Computed values

formula	space group	functional	result
NiCu2O4	C2/m	r²SCAN+U shifted to the HSE06 gap	n(589 nm) nearly ⊥ bc 2.77; index of refraction for b-polarized light (589 nm) 3.78; principal refractive index at 589 nm (axis inclined 9° to c) 4.01
UAgNa2S4	P2/m	r²SCAN shifted to the HSE06 gap	index of refraction at 589 nm almost perpendicular to the ab-plane 2.57; index of refraction for b-polarized light (589 nm) 3.01; refractive index at 589 nm for light polarized at 9° to a 3.57
PtRb2S2	Cmc21	r²SCAN+rVV10 shifted to the HSE06 gap	a-axis refractive index at 589 nm 2.70; index of refraction for b-polarized light (589 nm) 2.13; refractive index along the c axis at 589 nm 2.22
VCoMg30O32	P4/mmm	r²SCAN+U shifted to the HSE06 gap	ordinary-ray index of refraction at a wavelength of 589 nm 1.72; refractive index along the c axis at 589 nm 1.82
RbCaBiI6	P312	r²SCAN shifted to the HSE06 gap + spin-orbit coupling	ordinary-ray index of refraction at a wavelength of 589 nm 2.44; refractive index along the c axis at 589 nm 2.38
CdHg4As2I4	P21	r²SCAN+rVV10 shifted to the HSE06 gap	refractive index at 589 nm for light polarized at 17° to a 2.91; index of refraction for b-polarized light (589 nm) 2.95; principal refractive index at 589 nm (axis inclined 42° to c) 3.02
NpCsBr6	R-3m	r²SCAN+rVV10 shifted to the HSE06 gap	ordinary-ray index of refraction at a wavelength of 589 nm 2.38; refractive index along the c axis at 589 nm 2.30
Cu2Li2Br5	P-1	r²SCAN+rVV10 shifted to the HSE06 gap	n (λ = 589 nm, E at 60° to b) 0.10; refractive index at 589 nm for light polarized at 13° to a 1.74; n (λ = 589 nm, E at 32° to b) 1.87
C11H9CdN7O4	P-1	r²SCAN+rVV10 shifted to the HSE06 gap	principal refractive index at 589 nm (axis inclined 23° to c) 1.59; refractive index at 589 nm for light polarized at 43° to a 1.94; n (λ = 589 nm, E at 12° to b) 2.01
Cs2Ac2NpSe6	C2/m	r²SCAN+rVV10 shifted to the HSE06 gap	refractive index along c* at a wavelength of 589 nm 2.13; refractive index at 589 nm for light polarized at 3° to a 2.30; n (λ = 589 nm, E at 3° to b) 2.31
copper titanate	P-1	r²SCAN shifted to the HSE06 gap	refractive index at 589 nm for light polarized at 59° to a 2.16; principal refractive index at 589 nm (axis inclined 18° to c) 2.35; n (λ = 589 nm, E at 29° to b) 2.47
ZrBaSiO5	C2/c	r²SCAN shifted to the HSE06 gap	n(589 nm) nearly ⊥ bc 1.81; index of refraction for b-polarized light (589 nm) 1.86; principal refractive index at 589 nm (axis inclined 7° to c) 1.90
CuBa2O2F2	I4/mmm	r²SCAN shifted to the HSE06 gap	ordinary-ray index of refraction at a wavelength of 589 nm 2.20; refractive index along the c axis at 589 nm 1.76
Cs2SeOF4	Cmcm	r²SCAN shifted to the HSE06 gap	a-axis refractive index at 589 nm 1.65; index of refraction for b-polarized light (589 nm) 1.58; refractive index along the c axis at 589 nm 1.64
InCd2TlCl8	C2/m	r²SCAN+rVV10 shifted to the HSE06 gap	index of refraction for b-polarized light (589 nm) 1.90; refractive index at 589 nm for light polarized at 27° to a 1.92; principal refractive index at 589 nm (axis inclined 14° to c) 1.96
AlN2H6Br3	C2/m	r²SCAN+rVV10 shifted to the HSE06 gap	principal refractive index at 589 nm (axis inclined 7° to c) 1.72; n(589 nm) nearly ⊥ bc 1.84; index of refraction for b-polarized light (589 nm) 1.86